Simulation summary

| crystal | theory | work of separation W_sep [J/m^2] | shortest nearest-neighbor distance across the interface [Å] | interface dipole potential [eV] |
|---|---|---|---|---|
| BiO2(111) (C2/c) deposited on SnSe2(0001) (P-3m1) | r²SCAN+rVV10 | 0.404 | 1.74 | 0.993 |